Computed values

compound  system  method  remark  result
zinc-blende InP  P on the In site (P_In), +2 charge state, Td symmetry  r²SCAN  further local modes may be missing  mean P–P distance (defect P to 4 neighbours, 64-site cell, 1 k-point) 2.266 Å; net μ_spin 0 μ_B
cubic GaP  P on the Ga site (P_Ga), +2 charge state, Td symmetry  PBEsol at r2SCAN's lattice  further local modes may be missing  mean P–P distance (defect P to 4 neighbours, 64-site cell, 1 k-point) 2.258 Å